Computed values

BiSbTe$_3$ (space group R$\bar{3}$m, No. 166), disordered solid solution
functional: r2SCAN+rVV10
formation energy from the elements: -0.20 eV/atom

Pb$_2$ZrTiO$_6$ (space group P4mm, No. 99), substitutional Nb on the Zr site (NbZr)
functional: r2SCAN with HSE06 band edges
remark: further charges may be stable
emission FWHM at 300 K for hole capture in charge state 0: 0.57 eV